First-principles data

Task: estimate the rev-vdW-DF2 result for CH3O on the (321) surface of molybdenum precovered with 7.2 chlorine atoms per nm² (1.11 nm² cell) (remark: this method missed its lab check on clean surfaces).
Answer: ΔE_form with CH4, H2O and H2 gases as the energy reference -0.41 eV and change in E_ads with respect to the pristine surface (positive = less strongly bound) 0.42 eV

Q: What does HISS give for interstitial H near the interface of Al2O3 on Ge(001) (0.7 Å into the amorphous Al2O3 from interface 1, the upper (001) face of Ge against Al2O3, bonded to 1 O at charge +1, bonded to 1 O at charge -1, Fermi level at the VBM of Ge, against H2 molecules) (remark: one site in one model; includes a wider rearrangement of the stack; the H stays a proton, with its electrons on the stack's own atoms; not checked against measurements)?
A: The formation energy of the 0 charge state is 0.18 eV.

Task: estimate the r²SCAN+rVV10//rev-vdW-DF2 result for SiHCl2 adsorbed on Si-terminated CoSi2(111) precovered with 2.7 Me-amd per nm² (1.49 nm² cell, Me-amd: N,N'-dimethylacetamidinate) (remark: the same calculation in rev-vdW-DF2 missed its lab check on clean surfaces; the layer has a lower arrangement that the search missed).
Answer: ΔE_form with HCl, SiH4 and H2 gases as the energy reference -2.65 eV

Q: What does HISS give for a near-interface oxygen vacancy in the a-Al2O3/SnO(001) stack (2.6 Å into the amorphous Al2O3 from interface 2, at a site bonded to 3 Al, Fermi level at the VBM of SnO, against O2 molecules) (remark: one site in one model; a lower structure may be missing; not checked against measurements)?
A: The formation energy of the +2 charge state is 5.85 eV.

Task: estimate the r²SCAN+rVV10//rev-vdW-DF2 result for adsorbed SiHCl2 on the silicon-terminated (10-12) surface of TaSi2 already bearing 7.9 CH3 per square nanometer (1.53 nm² cell) (remark: the same calculation in rev-vdW-DF2 missed its lab check on clean surfaces; the surface itself rearranges; the layer rearranges into a higher form than its reference, and a lower one may exist; an adsorbed state may be short-lived; the layer has a lower arrangement that the search missed).
Answer: ΔE_form with HCl, SiH4 and H2 gases as the energy reference -1.79 eV and change in E_ads with respect to the pristine surface (positive = less strongly bound) 0.78 eV

Task: estimate the HSE06 result for Cl_i in a-Ga-Zn-O (Ga:Zn = 5:1) (at a site where it rests at charge -1 as a chloride ion, with Cl bonded to Zn at 2.24 Å, Zn at 2.45 Å, Fermi level at the conduction band minimum, against ½Cl2) (remark: a learned potential made the glass; not checked against measurements; one site in one model; includes a lasting rearrangement of the glass).
Answer: energy required to form the defect in charge state -1 -1.16 eV

Task: estimate the optB88-vdW//rev-vdW-DF2 result for cyclo[C(CH2)CHCCHCH] adsorbed on Al-terminated D023-ZrAl3(110) (remark: the same calculation in rev-vdW-DF2 missed its lab check).
Answer: ΔEf [CH4(g)/H2(g) reference] 6.36 eV

Q: What does r²SCAN+rVV10//rev-vdW-DF2 give for TaCp(NH) adsorbed on N-terminated ε-TaN(10-11) (remark: the same calculation in rev-vdW-DF2 missed its lab check)?
A: The ΔE_form (ref. Ta(s), CH4(g), NH3(g), H2(g)) is 2.78 eV.

Task: estimate the r²SCAN+rVV10//rev-vdW-DF2 result for SiC(CH3)(CHC(CH3)(O))(O)/Rh(100) (remark: the same calculation in rev-vdW-DF2 missed its lab check).
Answer: reaction energy of formation from gaseous CH4, H2O, SiH4 and H2 3.08 eV

Q: What does optB88-vdW//rev-vdW-DF2 give for CHOH adsorbed on C2H5-precovered Ru(0001) with 4.9 C2H5 per nm² (1.02 nm² cell) (remark: the same calculation in rev-vdW-DF2 missed its lab check on clean surfaces; the layer rearranges into a higher form than its reference, and a lower one may exist; an adsorbed state may be short-lived; the layer has a lower arrangement that the search missed; the search may have missed a lower arrangement of the layer)?
A: The ΔE_form with CH4, H2O and H2 gases as the energy reference is 1.51 eV and the change in E_ads with respect to the pristine surface (positive = less strongly bound) is 0.34 eV.

Task: estimate the optB88-vdW//rev-vdW-DF2 result for Sc(N(CH3)2) adsorbed on Sc/Si-terminated ScSi(010) (axes c < a < b) (remark: the same calculation in rev-vdW-DF2 missed its lab check).
Answer: ΔE_form (ref. Sc(s), CH4(g), NH3(g), H2(g)) 1.09 eV

Task: estimate the rev-vdW-DF2 result for SiHCl2 adsorbed on Si-terminated C54-TiSi2(111) precovered with 1.7 C6H6 per nm² (1.82 nm² cell) (remark: this method missed its lab check on clean surfaces).
Answer: ΔE_form with HCl, SiH4 and H2 gases as the energy reference -2.55 eV

Task: estimate the r²SCAN result for interstitial O near the monoclinic HfO2(001)/amorphous SiO2 interface (5.4 Å into the amorphous SiO2 from interface 2, bonded to 2 Si at charge 0, bonded to 2 Si at charge -2, Fermi level at the VBM of monoclinic HfO2, against O2 molecules) (remark: one site in one model; the defect moves or rebonds away from this site; not converged with the cell's size; not checked against measurements).
Answer: formation energy of the -2 charge state 4.58 eV

Task: estimate the rev-vdW-DF2 result for SiH3SiH2SiH2 adsorbate on the Si-terminated (011) surface of IrSi (axis setting b < a < c) precovered with 7.6 Si atoms per nm² (1.57 nm² cell) (remark: this method missed its lab check on clean surfaces).
Answer: ΔEf [SiH4(g)/H2(g) reference] -0.94 eV

Task: estimate the HISS result for In on Al's site near the interface of Al2O3 on As-terminated In0.5Ga0.5As(001) (5.1 Å into the amorphous Al2O3 from interface 1, the upper As-terminated (001) face of In0.5Ga0.5As against Al2O3, at a site bonded to 5 O, Fermi level at the VBM of In0.5Ga0.5As, against tetragonal In and fcc Al) (remark: one site in one model; includes a wider rearrangement of the stack; not converged with the cell's size; a hybrid's energy for a metal is a doubtful reference; not checked against measurements).
Answer: formation energy of the -2 charge state 6.35 eV

Task: estimate the r²SCAN result for interstitial H at the interfaces of Si3N4 on both polar surfaces of GaN (3.7 Å into the GaN from interface 1, the Ga face, (0001), of GaN against Si3N4, bonded to 1 N at charge +1, bonded to 2 Ga at charge -1, Fermi level at the VBM of GaN, against H2 molecules) (remark: one site in one model; its depth differs with its charge; not checked against measurements).
Answer: formation energy of the -1 charge state 4.26 eV

Task: estimate the DD-PBE0 result for interstitial Cl in amorphous InGaZnO4 (cooled at 3 K/ps) (mean over sites, Fermi level at the conduction band minimum, against ½Cl2) (remark: a learned potential made the glass; not checked against measurements).
Answer: energy required to form the defect in charge state -1 -1.09 eV

Task: estimate the rev-vdW-DF2 result for SiH3 adsorbed on Si-terminated MnP-type RhSi(011) (axes b < a < c) precovered with 4.4 CH2CHCH2 per nm² (1.58 nm² cell) (remark: this method missed its lab check on clean surfaces).
Answer: ΔEf [SiH4(g)/H2(g) reference] -0.77 eV

Q: What does HSE06 give for N on O's site near the interface of amorphous Al2O3 on amorphous In3GaZn2O8 (2.4 Å into the amorphous In3GaZn2O8 from interface 1, at a site bonded to 2 Ga + 1 Zn, Fermi level at the VBM of amorphous In3GaZn2O8, against N2 molecules and O2 molecules) (remark: one site in one model; not checked against measurements)?
A: The formation energy of the 0 charge state is 4.59 eV and the formation energy of the -1 charge state is 6.73 eV.

Q: What does HSE06 give for Ga substituting for Al near the interface of Al2O3 on GaN(0001) (2.8 Å into the amorphous Al2O3 from interface 1, the Ga face, (0001), of GaN against Al2O3, at a site bonded to 6 O, Fermi level at the VBM of GaN, against α-Ga and fcc Al) (remark: one site in one model; a hybrid's energy for a metal is a doubtful reference; not checked against measurements)?
A: The formation energy of the 0 charge state is 3.12 eV.

Task: estimate the HSE06 result for V_P near the Al2O3/InP(001) interface with In termination (1.9 Å into the InP from interface 2, the lower cation-terminated (001) face of InP against Al2O3, at a site bonded to 4 In, Fermi level at the VBM of InP, against black P) (remark: one site in one model; not checked against measurements).
Answer: formation energy of the -1 charge state 3.75 eV, formation energy of the -2 charge state 5.55 eV and formation energy of the -3 charge state 7.31 eV

Q: What does optB88-vdW//rev-vdW-DF2 give for Ti(CH3C(CH3)O)(ads) on Ti5Si3(0001) (Si/Ti-terminated) (remark: the same calculation in rev-vdW-DF2 missed its lab check)?
A: The ΔE_form (ref. Ti(s), CH4(g), H2O(g), H2(g)) is 0.06 eV.

Task: estimate the r²SCAN result for the N2 interstitial in amorphous Ga-Zn oxide with a cation ratio of Ga:Zn = 1:2 (at a site beside a void where it rests at charge 0 as an N2 molecule, with N bonded to Zn at 2.42 Å, and N bonded to no metal, Fermi level at the conduction band minimum, against N2 gas) (remark: a learned potential made the glass; not checked against measurements; without dispersion; one site in one model).
Answer: energy required to form the defect in charge state 0 0.57 eV

Q: What does r²SCAN give for a Ga vacancy near the interface of Si3N4 on the polar faces of Al0.25Ga0.75N (0.7 Å into the Al0.25Ga0.75N from interface 1, the metal face, (0001), of Al0.25Ga0.75N against Si3N4, at a site bonded to 4 N, Fermi level at the VBM of Al0.25Ga0.75N, against α-Ga) (remark: one site in one model; includes a wider rearrangement of the stack; not checked against measurements)?
A: The formation energy of the +2 charge state is 5.70 eV and the formation energy of the +1 charge state is 5.68 eV.